DFT results

Compound & System & Method & Remark & Result \\
\hline
Al adatom on an Os$_{2}$Al$_{3}$-type Ru$_{2}$Al$_{3}$(112) surface terminated by both Al and Ru atoms & unreconstructed surface, lowest-energy termination & r²SCAN & not checked against measurements; uses lower magnetic states in which it wasn't relaxed; this ideal face wouldn't be stable in equilibrium & ν$_{0}$ along [$\bar{1}$10] from the Vineyard formula 7.9 THz; magnitude of the imaginary phonon frequency at the diffusion saddle point, along [$\bar{1}$10] 2.8 THz \\
silicon vacancy defect on the (011)-oriented surface of MnP-type NiSi terminated by Si atoms & unreconstructed surface, lowest-energy termination & r²SCAN & not checked against measurements; a lower path may exist & Vineyard prefactor for hopping across [100] 540 THz; magnitude of the imaginary phonon frequency at the diffusion saddle point, across [100] 2.7 THz \\
Ni adatom on Si-terminated fluorite NiSi2(311) & unreconstructed surface, lowest-energy termination & r²SCAN & not checked against measurements; its lowest form is Ni on Si's site plus Si adatom; a lower path may exist; a lower form of the defect may exist; this ideal face wouldn't be stable in equilibrium & ν$_{0}$ along [0$\bar{1}$1] from the Vineyard formula 81 THz; magnitude of the imaginary phonon frequency at the diffusion saddle point, along [0$\bar{1}$1] 3.4 THz \\
single silicon atom adsorbed on the Hf/Si-terminated (110) face of HfSi in the FeB structure & ideal truncation of the bulk crystal & r²SCAN & not checked against measurements; another, rearranged cut of this plane is lower; this ideal face wouldn't be stable in equilibrium & Vineyard prefactor for hopping across [001] 35 THz; magnitude of the imaginary phonon frequency at the diffusion saddle point, across [001] 4.7 THz \\
Al vacancy on Al/Lu-terminated C15 Al2Lu(110) & unreconstructed surface, lowest-energy termination & r²SCAN & not checked against measurements; its lowest form is Al vacancy plus Al on Lu's site plus Lu on Al's site; uses lower magnetic states in which it wasn't relaxed; a lower electronic state may exist; this ideal face wouldn't be stable in equilibrium & ν$_{0}$ along [$\bar{1}$10] from the Vineyard formula 6.1 THz; magnitude of the imaginary phonon frequency at the diffusion saddle point, along [$\bar{1}$10] 3.9 THz \\
calcium vacancy defect on the Ca-terminated (311) surface of Al$_{2}$Ca (Strukturbericht C15) & unreconstructed surface, lowest-energy termination & r²SCAN & not checked against measurements; its lowest form is Al vacancy plus Al on Ca's site; a lower path may exist; this ideal face wouldn't be stable in equilibrium & ν$_{0}$ along [0$\bar{1}$1] from the Vineyard formula 5.2 THz; magnitude of the imaginary phonon frequency at the diffusion saddle point, along [0$\bar{1}$1] 1.3 THz \\
the Ti adatom on Al-terminated Cmmm Al2Ti(001) & ideal cut, lowest-energy termination, with the a axis shorter than b & r²SCAN & not checked against measurements; its lowest form is Ti on Al's site plus Al adatom; uses lower magnetic states in which it wasn't relaxed; this ideal face wouldn't be stable in equilibrium & ν$_{0}$ along [100] from the Vineyard formula 380 THz; magnitude of the imaginary phonon frequency at the diffusion saddle point, along [100] 2.4 THz \\
the Al vacancy on Al/Li-terminated L12 Al3Li(111) & top atoms shifted to the lowest form found in the cut's own cell & r²SCAN & not checked against measurements; its lowest form is Al vacancy plus Li on Al's site plus Al on Li's site; a lower form of the defect may exist; this form of the face wouldn't be stable in equilibrium & ν$_{0}$ along [10$\bar{1}$] from the Vineyard formula 12 THz; magnitude of the imaginary phonon frequency at the diffusion saddle point, along [10$\bar{1}$] 2.6 THz \\
the Ru adatom on Ru/Si-terminated Pnma Ru2Si(010) & ideal cut & r²SCAN & not checked against measurements; its lowest form is Ru on Si's site plus Si adatom; may include the magnetism of the slab's underside; uses lower magnetic states in which it wasn't relaxed; this ideal face wouldn't be stable in equilibrium & ν$_{0}$ along [100] from the Vineyard formula 4.6 THz; magnitude of the imaginary phonon frequency at the diffusion saddle point, along [100] 1.5 THz \\
Ni vacancy on Al-terminated D513 Ni2Al3(10-10) & unreconstructed surface, lowest-energy termination & r²SCAN & not checked against measurements; its lowest form is Al vacancy plus Al on Ni's site; a lower path may exist & Vineyard prefactor for hopping across [010] 170 THz; magnitude of the imaginary phonon frequency at the diffusion saddle point, across [010] 2.3 THz \\
the Si vacancy on Si-terminated C54 TiSi2(111) & top atoms shifted to the lowest form found in the cut's own cell, with a the shortest axis and c the longest & r²SCAN & not checked against measurements; its lowest form is 2 × Si vacancy plus Si adatom; a lower path may exist; a lower form of the defect may exist; the path runs obliquely to this direction & Vineyard prefactor for hopping across [$\bar{1}$10] 100 THz; magnitude of the imaginary phonon frequency at the diffusion saddle point, across [$\bar{1}$10] 3.2 THz \\
Al vacancy on the Al-terminated (11$\bar{1}$) surface of C2/m CuAl & reconstructed within the 1×1 surface cell to the lowest energy found, bulk cell angle β = 125° & r²SCAN & not checked against measurements; this form of the face wouldn't be stable in equilibrium; the path runs obliquely to this direction & ν$_{0}$ along [1$\bar{1}$0] from the Vineyard formula 27 THz; magnitude of the imaginary phonon frequency at the diffusion saddle point, along [1$\bar{1}$0] 2.5 THz \\
single titanium atom adsorbed on the Si/Ti-terminated (010) face of TiSi in the FeB structure & ideal truncation of the bulk crystal & r²SCAN & not checked against measurements; its lowest form is Ti on Si's site plus Si adatom; uses lower magnetic states in which it wasn't relaxed; this ideal face wouldn't be stable in equilibrium & Vineyard prefactor for hopping across [001] 130 THz; magnitude of the imaginary phonon frequency at the diffusion saddle point, across [001] 3.1 THz \\
Zr vacancy on Al-terminated L12 Al3Zr(110) & unreconstructed surface, lowest-energy termination & r²SCAN & not checked against measurements; a lower path may exist & ν$_{0}$ along [001] from the Vineyard formula 180 THz; magnitude of the imaginary phonon frequency at the diffusion saddle point, along [001] 2.4 THz \\
Hf-site vacancy at the Al/Hf-terminated surface of the CrB-type HfAl(001) slab & ideal truncation of the bulk crystal & r²SCAN & not checked against measurements; its lowest form is Al vacancy plus Al on Hf's site; uses lower magnetic states in which it wasn't relaxed; this ideal face wouldn't be stable in equilibrium & ν$_{0}$ along [100] from the Vineyard formula 100 THz; magnitude of the imaginary phonon frequency at the diffusion saddle point, along [100] 2.2 THz \\
the Ru vacancy on hcp Ru(10-11) & ideal cut, lowest-energy termination & r²SCAN & not checked against measurements; may include the magnetism of the slab's underside; uses lower magnetic states in which it wasn't relaxed & Vineyard prefactor for hopping across [010] 24 THz; magnitude of the imaginary phonon frequency at the diffusion saddle point, across [010] 2.5 THz \\